Relaxed structures from a DFT study of interstitial H near the interface of pseudomorphic Ge on Si(001)

They can include metastable forms and reference structures, such as a clean host or a free molecule. Learned potentials proposed many of the starting structures, and made any amorphous part.

A periodic cell (Ge120HSi120, charge -1), relaxed in r2SCAN:
241
Lattice="12.174 0 0 0 12.174 0 0 0 33.8162" pbc="T T T"
Ge 7.913 0.608 0.716
Ge 11.565 1.825 0.716
Ge 3.043 3.043 0.716
Ge 6.695 4.26 0.716
Ge 10.347 5.477 0.716
Ge 1.826 6.695 0.716
Ge 5.478 7.912 0.716
Ge 9.13 9.13 0.715
Ge 0.609 10.347 0.716
Ge 4.261 11.564 0.717
Ge 3.652 1.217 2.18
Ge 7.304 2.434 2.179
Ge 10.958 3.652 2.18
Ge 2.436 4.869 2.179
Ge 6.088 6.087 2.179
Ge 9.74 7.304 2.178
Ge 1.219 8.522 2.18
Ge 4.871 9.739 2.18
Ge 8.522 10.955 2.18
Ge 0.001 12.173 2.179
Ge 1.827 0.606 3.637
Ge 5.479 1.826 3.636
Ge 9.131 3.043 3.635
Ge 0.611 4.259 3.635
Ge 4.262 5.478 3.636
Ge 7.915 6.697 3.635
Ge 11.566 7.913 3.635
Ge 3.045 9.13 3.638
Ge 6.697 10.347 3.638
Ge 10.349 11.564 3.635
Ge 6.088 0 5.097
Ge 9.739 1.217 5.094
Ge 1.218 2.433 5.095
Ge 4.871 3.652 5.096
Ge 8.525 4.871 5.094
Ge 0.005 6.087 5.093
Ge 3.655 7.304 5.097
Ge 7.307 8.521 5.098
Ge 10.959 9.738 5.095
Ge 2.437 10.956 5.098
Ge 7.915 0.609 6.555
Ge 11.563 1.826 6.553
Ge 3.045 3.04 6.553
Ge 6.698 4.266 6.552
Ge 10.354 5.479 6.551
Ge 1.83 6.695 6.555
Ge 5.481 7.913 6.557
Ge 9.134 9.131 6.555
Ge 0.611 10.345 6.555
Ge 4.264 11.564 6.558
Ge 12.172 -0.001 8.009
Ge 3.655 1.217 8.017
Ge 7.309 2.441 8.009
Ge 10.962 3.655 8.013
Ge 2.436 4.865 8.011
Ge 6.089 6.087 8.018
Ge 9.75 7.304 8.011
Ge 1.223 8.521 8.016
Ge 4.873 9.738 8.018
Ge 8.526 10.958 8.016
Ge 1.823 0.603 9.468
Ge 5.486 1.833 9.47
Ge 9.133 3.05 9.47
Ge 0.612 4.265 9.476
Ge 4.259 5.476 9.472
Ge 7.924 6.696 9.468
Ge 11.572 7.912 9.476
Ge 3.048 9.13 9.478
Ge 6.702 10.347 9.475
Ge 10.354 11.56 9.475
Ge 6.094 0.008 10.927
Ge 9.741 1.222 10.924
Ge 1.218 2.43 10.927
Ge 4.869 3.652 10.936
Ge 8.525 4.873 10.936
Ge 0.017 6.092 10.941
Ge 3.635 7.292 10.934
Ge 7.321 8.518 10.93
Ge 10.977 9.74 10.938
Ge 2.415 10.953 10.933
Ge 7.924 0.606 12.388
Ge 11.565 1.825 12.386
Ge 3.04 3.036 12.392
Ge 6.695 4.269 12.395
Ge 10.356 5.485 12.39
Ge 1.808 6.753 12.423
Ge 5.481 7.905 12.362
Ge 9.148 9.133 12.39
Ge 0.631 10.289 12.423
Ge 4.257 11.571 12.363
Ge 7.309 2.435 13.844
Ge 10.961 3.653 13.849
Ge 2.422 4.878 13.825
Ge 4.921 9.755 13.792
Ge 8.545 10.961 13.85
Ge 0.009 12.163 13.823
Ge 3.66 1.21 13.853
Ge 6.091 6.1 13.855
Ge 9.778 7.316 13.857
Ge 1.427 8.59 13.97
Ge 1.807 0.627 15.291
Ge 5.491 1.818 15.307
Ge 9.134 3.041 15.305
Ge 0.609 4.277 15.309
Ge 4.251 5.452 15.29
Ge 7.936 6.7 15.301
Ge 11.64 7.945 15.27
Ge 6.718 10.348 15.3
Ge 10.37 11.568 15.3
Ge 3.395 9.248 15.592
H 4.729 9.692 16.574
Ge 9.74 1.212 16.766
Ge 1.212 2.447 16.766
Ge 4.868 3.641 16.766
Ge 8.513 4.865 16.767
Ge 12.15 6.105 16.759
Ge 3.635 7.204 16.821
Ge 7.299 8.512 16.764
Ge 10.946 9.725 16.756
Ge 2.364 11.029 16.821
Ge 6.086 12.164 16.765
Si 7.908 0.61 18.169
Si 11.562 1.827 18.172
Si 3.041 3.039 18.177
Si 6.689 4.261 18.175
Si 10.338 5.478 18.17
Si 1.79 6.665 18.191
Si 5.47 7.898 18.164
Si 9.124 9.121 18.165
Si 0.562 10.354 18.19
Si 4.25 11.57 18.166
Si 12.156 0.006 19.544
Si 3.66 1.218 19.537
Si 7.301 2.434 19.528
Si 10.953 3.654 19.528
Si 2.425 4.855 19.543
Si 6.094 6.089 19.537
Si 9.735 7.303 19.53
Si 1.213 8.521 19.527
Si 4.859 9.734 19.508
Si 8.515 10.952 19.522
Si 1.824 0.61 20.889
Si 5.476 1.835 20.898
Si 9.126 3.045 20.89
Si 0.602 4.249 20.901
Si 4.262 5.475 20.89
Si 7.916 6.689 20.898
Si 11.563 7.91 20.889
Si 3.044 9.13 20.885
Si 6.681 10.344 20.878
Si 10.331 11.568 20.897
Si 3.648 7.302 22.246
Si 7.3 8.523 22.245
Si 10.95 9.738 22.249
Si 2.43 10.954 22.246
Si 6.082 12.172 22.245
Si 9.727 1.219 22.256
Si 1.209 2.425 22.259
Si 4.868 3.656 22.258
Si 8.524 4.868 22.258
Si 12.171 6.084 22.252
Si 7.903 0.608 23.613
Si 11.557 1.821 23.616
Si 3.039 3.041 23.612
Si 6.694 4.263 23.616
Si 10.348 5.475 23.616
Si 1.824 6.694 23.609
Si 5.475 7.912 23.607
Si 9.124 9.129 23.609
Si 0.604 10.346 23.608
Si 4.256 11.564 23.606
Si 3.649 1.214 24.971
Si 7.298 2.434 24.974
Si 10.954 3.649 24.976
Si 2.432 4.868 24.972
Si 6.085 6.09 24.972
Si 9.735 7.304 24.971
Si 1.214 8.52 24.969
Si 4.866 9.738 24.968
Si 8.518 10.956 24.971
Si 12.169 12.169 24.973
Si 1.822 0.606 26.331
Si 5.473 1.825 26.333
Si 9.126 3.042 26.333
Si 0.607 4.259 26.334
Si 4.258 5.478 26.331
Si 7.91 6.696 26.333
Si 11.562 7.912 26.33
Si 3.04 9.13 26.329
Si 6.691 10.347 26.33
Si 10.343 11.562 26.333
Si 9.736 1.216 27.692
Si 1.216 2.433 27.692
Si 4.866 3.652 27.692
Si 8.519 4.869 27.692
Si 12.171 6.086 27.692
Si 3.649 7.304 27.691
Si 7.302 8.522 27.692
Si 10.954 9.737 27.693
Si 2.432 10.955 27.691
Si 6.084 12.172 27.692
Si 7.91 0.607 29.052
Si 11.563 1.825 29.052
Si 3.041 3.042 29.053
Si 6.693 4.26 29.052
Si 10.345 5.477 29.052
Si 1.824 6.695 29.051
Si 5.476 7.912 29.051
Si 9.128 9.129 29.053
Si 0.606 10.347 29.052
Si 4.258 11.564 29.052
Si 12.173 -0.001 30.412
Si 3.651 1.216 30.412
Si 7.303 2.434 30.412
Si 10.955 3.651 30.412
Si 2.433 4.869 30.412
Si 6.085 6.086 30.412
Si 9.737 7.303 30.413
Si 1.216 8.521 30.412
Si 4.868 9.738 30.412
Si 8.52 10.956 30.413
Si 1.825 0.608 31.773
Si 5.477 1.825 31.773
Si 9.129 3.042 31.773
Si 0.607 4.26 31.773
Si 4.259 5.478 31.773
Si 7.911 6.694 31.773
Si 11.564 7.912 31.773
Si 3.042 9.13 31.773
Si 6.694 10.347 31.773
Si 10.347 11.564 31.773
Si 6.086 -0.001 33.129
Si 9.739 1.217 33.129
Si 1.217 2.434 33.129
Si 4.869 3.651 33.128
Si 8.521 4.868 33.129
Si -0.001 6.086 33.129
Si 3.652 7.304 33.129
Si 7.303 8.521 33.129
Si 10.956 9.738 33.129
Si 2.435 10.956 33.129

A periodic cell (Ge120HSi120, charge +1), relaxed in HSE06:
241
Lattice="12.174 0 0 0 12.174 0 0 0 33.8162" pbc="T T T"
Ge 7.911 0.609 0.698
Ge 11.563 1.827 0.699
Ge 3.041 3.044 0.698
Ge 6.694 4.261 0.699
Ge 10.346 5.478 0.698
Ge 1.824 6.696 0.699
Ge 5.476 7.913 0.698
Ge 9.129 9.131 0.699
Ge 0.607 10.348 0.699
Ge 4.259 11.566 0.699
Ge 12.17 -0.001 2.162
Ge 3.648 1.218 2.162
Ge 7.301 2.434 2.162
Ge 10.953 3.652 2.162
Ge 2.431 4.869 2.163
Ge 6.083 6.087 2.162
Ge 9.735 7.303 2.161
Ge 1.214 8.521 2.163
Ge 4.866 9.739 2.162
Ge 8.518 10.956 2.162
Ge 1.822 0.608 3.62
Ge 5.473 1.827 3.619
Ge 9.126 3.043 3.619
Ge 0.605 4.26 3.62
Ge 4.257 5.478 3.621
Ge 7.908 6.695 3.619
Ge 11.56 7.911 3.619
Ge 3.039 9.13 3.62
Ge 6.691 10.348 3.619
Ge 10.343 11.565 3.619
Ge 6.079 0 5.078
Ge 9.733 1.216 5.079
Ge 1.211 2.433 5.08
Ge 4.864 3.652 5.081
Ge 8.515 4.868 5.08
Ge 12.168 6.086 5.081
Ge 3.646 7.304 5.081
Ge 7.297 8.521 5.08
Ge 10.948 9.736 5.077
Ge 2.429 10.956 5.08
Ge 7.904 0.61 6.535
Ge 11.559 1.824 6.54
Ge 3.037 3.042 6.539
Ge 6.69 4.26 6.541
Ge 10.34 5.476 6.538
Ge 1.82 6.694 6.541
Ge 5.471 7.912 6.54
Ge 9.122 9.13 6.539
Ge 0.6 10.343 6.535
Ge 4.255 11.565 6.54
Ge 3.646 1.217 8.001
Ge 7.298 2.433 8.002
Ge 10.946 3.649 8
Ge 2.426 4.866 8
Ge 6.079 6.086 8.001
Ge 9.729 7.302 7.998
Ge 1.207 8.521 8.001
Ge 4.861 9.738 8.001
Ge 8.507 10.958 7.995
Ge 12.163 12.166 7.995
Ge 1.817 0.597 9.451
Ge 5.472 1.825 9.462
Ge 9.123 3.041 9.464
Ge 0.598 4.257 9.458
Ge 4.253 5.473 9.459
Ge 7.905 6.693 9.461
Ge 11.553 7.912 9.458
Ge 3.033 9.131 9.459
Ge 6.686 10.348 9.46
Ge 10.33 11.57 9.453
Ge 9.729 1.215 10.927
Ge 1.197 2.419 10.907
Ge 4.864 3.651 10.924
Ge 8.514 4.869 10.924
Ge 12.159 6.083 10.918
Ge 3.639 7.3 10.915
Ge 7.299 8.522 10.919
Ge 10.929 9.741 10.908
Ge 2.429 10.955 10.924
Ge 6.079 12.173 10.925
Ge 7.903 0.607 12.388
Ge 11.556 1.823 12.387
Ge 3.029 3.01 12.357
Ge 6.691 4.257 12.388
Ge 10.338 5.476 12.387
Ge 1.813 6.691 12.374
Ge 5.467 7.91 12.37
Ge 9.117 9.131 12.387
Ge 0.576 10.366 12.357
Ge 4.255 11.566 12.389
Ge 10.941 3.648 13.848
Ge 2.391 4.828 13.803
Ge 6.086 6.098 13.838
Ge 9.722 7.302 13.847
Ge 1.158 8.528 13.803
Ge 4.879 9.731 13.839
Ge 12.165 -0.001 13.852
Ge 3.646 1.215 13.855
Ge 7.299 2.433 13.853
Ge 8.514 10.957 13.852
Ge 4.251 5.386 15.236
Ge 2.982 9.201 15.236
Ge 1.821 0.608 15.313
Ge 5.475 1.828 15.314
Ge 9.124 3.036 15.314
Ge 0.593 4.245 15.31
Ge 7.906 6.682 15.319
Ge 11.545 7.916 15.312
Ge 6.686 10.36 15.319
Ge 10.341 11.569 15.315
Ge 3.274 7.179 16.5
Ge 6.095 0.012 16.788
Ge 9.74 1.218 16.786
Ge 1.21 2.43 16.784
Ge 4.863 3.642 16.799
Ge 8.518 4.86 16.782
Ge 12.132 6.072 16.768
Ge 7.384 8.551 16.768
Ge 10.979 9.753 16.78
Ge 2.437 10.968 16.798
H 4.626 7.628 17.381
Si 7.92 0.614 18.196
Si 11.563 1.827 18.194
Si 3.034 3.034 18.191
Si 6.699 4.256 18.188
Si 10.329 5.47 18.2
Si 1.749 6.67 18.235
Si 9.178 9.149 18.208
Si 0.615 10.359 18.196
Si 4.273 11.577 18.187
Si 5.746 8.003 18.39
Si 0.003 0.007 19.552
Si 3.654 1.217 19.553
Si 7.307 2.435 19.552
Si 10.96 3.651 19.55
Si 2.442 4.853 19.555
Si 6.124 6.045 19.603
Si 9.753 7.306 19.553
Si 1.217 8.541 19.556
Si 4.875 9.798 19.603
Si 8.533 10.968 19.554
Si 1.829 0.611 20.911
Si 5.481 1.829 20.909
Si 9.135 3.045 20.91
Si 0.609 4.261 20.914
Si 4.256 5.482 20.922
Si 7.947 6.696 20.94
Si 11.573 7.915 20.918
Si 3.044 9.127 20.923
Si 6.723 10.371 20.939
Si 10.356 11.571 20.915
Si 6.095 0.019 22.285
Si 9.745 1.222 22.271
Si 1.222 2.436 22.27
Si 4.873 3.652 22.271
Si 8.54 4.862 22.285
Si 0.008 6.088 22.272
Si 3.658 7.307 22.28
Si 7.313 8.526 22.28
Si 10.961 9.743 22.27
Si 2.437 10.961 22.271
Si 7.923 0.619 23.635
Si 11.57 1.829 23.627
Si 3.047 3.045 23.627
Si 6.7 4.264 23.627
Si 10.362 5.479 23.635
Si 1.83 6.697 23.631
Si 5.485 7.916 23.632
Si 9.14 9.134 23.632
Si 0.612 10.35 23.628
Si 4.265 11.568 23.627
Si 0.003 0.003 24.983
Si 3.655 1.219 24.984
Si 7.309 2.441 24.989
Si 10.966 3.652 24.989
Si 2.44 4.87 24.985
Si 6.092 6.088 24.985
Si 9.745 7.306 24.986
Si 1.221 8.524 24.985
Si 4.873 9.743 24.985
Si 8.527 10.961 24.986
Si 1.829 0.611 26.339
Si 5.481 1.828 26.339
Si 9.136 3.048 26.342
Si 0.615 4.262 26.343
Si 4.265 5.48 26.34
Si 7.918 6.698 26.34
Si 11.57 7.915 26.341
Si 3.047 9.133 26.339
Si 6.7 10.351 26.34
Si 10.352 11.568 26.34
Si 6.089 0.002 27.695
Si 9.742 1.22 27.696
Si 1.221 2.435 27.697
Si 4.872 3.653 27.696
Si 8.525 4.873 27.697
Si 0.004 6.089 27.696
Si 3.655 7.306 27.695
Si 7.307 8.524 27.695
Si 10.959 9.742 27.696
Si 2.437 10.958 27.695
Si 5.48 7.915 29.05
Si 9.132 9.132 29.05
Si 4.263 11.567 29.05
Si 7.915 0.61 29.05
Si 11.567 1.828 29.051
Si 3.046 3.045 29.051
Si 6.698 4.262 29.05
Si 10.351 5.481 29.051
Si 1.829 6.697 29.051
Si 0.611 10.35 29.051
Si 0.001 0.001 30.406
Si 3.653 1.218 30.406
Si 7.305 2.436 30.406
Si 10.957 3.654 30.406
Si 2.436 4.871 30.406
Si 6.087 6.088 30.405
Si 9.74 7.306 30.406
Si 1.218 8.523 30.406
Si 4.87 9.74 30.405
Si 8.522 10.958 30.405
Si 1.826 0.61 31.762
Si 5.479 1.827 31.762
Si 9.131 3.044 31.761
Si 0.609 4.262 31.762
Si 4.261 5.479 31.762
Si 7.913 6.697 31.761
Si 11.566 7.915 31.762
Si 3.044 9.132 31.762
Si 6.696 10.349 31.761
Si 10.348 11.566 31.762
Si 6.086 0 33.112
Si 9.738 1.218 33.112
Si 1.216 2.436 33.112
Si 4.868 3.653 33.112
Si 8.52 4.87 33.112
Si 12.173 6.088 33.113
Si 3.651 7.305 33.112
Si 7.303 8.522 33.112
Si 10.955 9.74 33.113
Si 2.433 10.957 33.113

A periodic cell (Ge120HSi120, charge +1), relaxed in HSE06:
241
Lattice="12.174 0 0 0 12.174 0 0 0 33.8162" pbc="T T T"
Ge 7.908 0.603 0.702
Ge 11.56 1.82 0.702
Ge 3.038 3.038 0.702
Ge 6.69 4.256 0.701
Ge 10.343 5.473 0.702
Ge 1.821 6.69 0.703
Ge 5.473 7.908 0.703
Ge 9.125 9.125 0.702
Ge 0.603 10.341 0.702
Ge 4.256 11.56 0.703
Ge 3.645 1.211 2.166
Ge 7.296 2.429 2.164
Ge 10.95 3.646 2.165
Ge 2.428 4.863 2.166
Ge 6.081 6.081 2.166
Ge 9.732 7.298 2.165
Ge 1.211 8.515 2.166
Ge 4.862 9.733 2.167
Ge 8.514 10.95 2.165
Ge 12.165 12.166 2.163
Ge 1.817 0.599 3.62
Ge 5.471 1.82 3.623
Ge 9.121 3.04 3.62
Ge 0.601 4.254 3.623
Ge 4.254 5.472 3.623
Ge 7.906 6.689 3.624
Ge 11.557 7.906 3.622
Ge 3.036 9.124 3.625
Ge 6.688 10.342 3.624
Ge 10.339 11.559 3.623
Ge 9.725 1.213 5.079
Ge 1.206 2.423 5.08
Ge 4.862 3.646 5.084
Ge 8.515 4.863 5.085
Ge 12.164 6.079 5.083
Ge 3.643 7.296 5.084
Ge 7.296 8.515 5.084
Ge 10.947 9.732 5.082
Ge 2.424 10.95 5.084
Ge 6.077 12.168 5.084
Ge 7.902 0.604 6.543
Ge 11.548 1.825 6.537
Ge 3.033 3.029 6.536
Ge 6.688 4.254 6.544
Ge 10.34 5.471 6.546
Ge 1.816 6.687 6.542
Ge 5.47 7.903 6.543
Ge 9.122 9.123 6.544
Ge 0.596 10.341 6.542
Ge 4.25 11.56 6.543
Ge 3.644 1.211 8.006
Ge 7.296 2.429 8.007
Ge 10.947 3.645 8.009
Ge 2.415 4.85 7.993
Ge 6.08 6.08 8.006
Ge 9.731 7.298 8.006
Ge 1.203 8.513 8.002
Ge 4.855 9.73 8
Ge 8.515 10.951 8.002
Ge 12.148 12.17 7.994
Ge 1.796 0.618 9.445
Ge 4.245 5.445 9.444
Ge 5.47 1.824 9.469
Ge 9.12 3.038 9.469
Ge 0.599 4.253 9.47
Ge 7.907 6.685 9.468
Ge 11.555 7.905 9.469
Ge 3.03 9.121 9.46
Ge 6.684 10.34 9.453
Ge 10.334 11.56 9.469
Ge 9.732 1.213 10.933
Ge 1.208 2.429 10.935
Ge 4.862 3.645 10.937
Ge 8.515 4.863 10.935
Ge 12.159 6.078 10.931
Ge 3.612 7.263 10.893
Ge 7.301 8.524 10.918
Ge 10.941 9.732 10.928
Ge 2.382 10.957 10.894
Ge 6.091 12.164 10.919
Ge 5.469 7.826 12.327
Ge 4.206 11.623 12.328
Ge 7.899 0.623 12.396
Ge 11.557 1.824 12.399
Ge 3.037 3.038 12.398
Ge 6.69 4.258 12.397
Ge 10.34 5.465 12.398
Ge 1.81 6.678 12.395
Ge 9.123 9.104 12.396
Ge 0.589 10.343 12.397
Ge 4.532 9.623 13.615
Ge 8.595 10.978 13.828
Ge 0.017 0.006 13.86
Ge 3.649 1.221 13.875
Ge 7.311 2.443 13.869
Ge 10.955 3.647 13.867
Ge 2.423 4.859 13.864
Ge 6.074 6.072 13.877
Ge 9.731 7.287 13.864
Ge 1.172 8.501 13.852
H 5.777 10.036 14.596
Ge 1.827 0.616 15.332
Ge 5.485 1.833 15.32
Ge 9.135 3.044 15.332
Ge 0.604 4.256 15.33
Ge 4.248 5.461 15.327
Ge 7.911 6.682 15.321
Ge 11.542 7.897 15.336
Ge 10.386 11.576 15.343
Ge 2.966 9.1 15.366
Ge 7.018 10.452 15.568
Ge 9.746 1.224 16.804
Ge 1.218 2.437 16.802
Ge 4.869 3.646 16.803
Ge 8.522 4.865 16.803
Ge 0.001 6.079 16.801
Ge 3.659 7.281 16.802
Ge 10.967 9.734 16.802
Ge 2.434 10.972 16.802
Ge 6.087 0.072 16.865
Ge 7.349 8.457 16.865
Si 7.941 0.634 18.244
Si 11.571 1.825 18.211
Si 3.043 3.04 18.207
Si 6.696 4.259 18.206
Si 10.351 5.474 18.208
Si 1.826 6.69 18.209
Si 5.47 7.912 18.221
Si 9.169 9.121 18.244
Si 0.615 10.344 18.212
Si 4.257 11.556 18.222
Si 3.652 1.217 19.564
Si 7.313 2.454 19.584
Si 10.96 3.651 19.563
Si 2.438 4.865 19.562
Si 6.089 6.081 19.564
Si 9.76 7.289 19.583
Si 1.225 8.517 19.563
Si 4.874 9.737 19.574
Si 8.528 10.956 19.573
Si 0.003 12.172 19.562
Si 1.827 0.605 20.922
Si 5.48 1.824 20.922
Si 9.141 3.051 20.932
Si 0.612 4.259 20.92
Si 4.262 5.475 20.921
Si 7.916 6.693 20.922
Si 11.581 7.908 20.932
Si 3.045 9.126 20.925
Si 6.702 10.346 20.926
Si 10.355 11.564 20.926
Si 6.089 -0.001 22.279
Si 9.743 1.216 22.28
Si 1.219 2.432 22.277
Si 4.87 3.649 22.278
Si 8.526 4.873 22.285
Si 0.01 6.08 22.284
Si 3.656 7.3 22.279
Si 7.308 8.518 22.279
Si 10.962 9.736 22.28
Si 2.437 10.954 22.278
Si 7.916 0.607 23.634
Si 11.569 1.824 23.635
Si 3.045 3.04 23.633
Si 6.697 4.258 23.634
Si 10.353 5.479 23.637
Si 1.833 6.691 23.638
Si 5.481 7.91 23.634
Si 9.134 9.127 23.634
Si 0.612 10.345 23.636
Si 4.263 11.562 23.633
Si 3.653 1.214 24.989
Si 7.305 2.432 24.989
Si 10.958 3.65 24.99
Si 2.438 4.865 24.992
Si 6.088 6.083 24.99
Si 9.742 7.303 24.992
Si 1.22 8.518 24.99
Si 4.871 9.736 24.989
Si 8.523 10.953 24.988
Si 0.002 12.171 24.99
Si 1.827 0.606 26.345
Si 5.479 1.822 26.344
Si 9.131 3.04 26.344
Si 0.609 4.258 26.345
Si 4.263 5.474 26.346
Si 7.914 6.692 26.344
Si 11.567 7.911 26.346
Si 3.045 9.127 26.345
Si 6.697 10.344 26.343
Si 10.349 11.562 26.344
Si 9.738 1.214 27.699
Si 1.217 2.431 27.7
Si 4.87 3.647 27.7
Si 8.521 4.866 27.7
Si -0.001 6.083 27.7
Si 3.652 7.3 27.7
Si 7.304 8.518 27.699
Si 10.956 9.736 27.7
Si 2.434 10.953 27.7
Si 6.086 12.17 27.699
Si 7.912 0.604 29.054
Si 11.564 1.822 29.054
Si 3.043 3.039 29.055
Si 6.695 4.256 29.055
Si 10.347 5.474 29.054
Si 1.825 6.692 29.055
Si 5.477 7.909 29.054
Si 9.129 9.126 29.054
Si 0.608 10.344 29.055
Si 4.26 11.561 29.054
Si 3.65 1.213 30.41
Si 7.302 2.43 30.41
Si 10.954 3.648 30.41
Si 2.432 4.865 30.41
Si 6.084 6.082 30.41
Si 9.736 7.3 30.409
Si 1.215 8.517 30.41
Si 4.867 9.734 30.41
Si 8.519 10.952 30.409
Si 12.171 12.169 30.41
Si 1.823 0.604 31.765
Si 5.475 1.821 31.765
Si 9.127 3.038 31.765
Si 0.606 4.256 31.765
Si 4.258 5.474 31.765
Si 7.91 6.691 31.765
Si 11.562 7.908 31.765
Si 3.04 9.126 31.766
Si 6.692 10.343 31.765
Si 10.345 11.56 31.765
Si 9.734 1.212 33.116
Si 1.213 2.429 33.116
Si 4.864 3.647 33.116
Si 8.517 4.864 33.116
Si 12.169 6.082 33.116
Si 3.648 7.299 33.117
Si 7.299 8.517 33.116
Si 10.951 9.733 33.116
Si 2.43 10.951 33.117
Si 6.082 12.168 33.116
